Simulation summary

| compound | symmetry | system | theory | D(E) averaged from about 0.2 eV below to about 0.2 eV above EF [states/eV per atom] | degree of spin polarisation around EF [%] | maximum atom-resolved spin moment [Bohr magnetons] |
|---|---|---|---|---|---|---|
| VOTe | Pmn21 | on the lattice of VOSe | r²SCAN+rVV10 | 0.419 | 52.81 | 1.860 |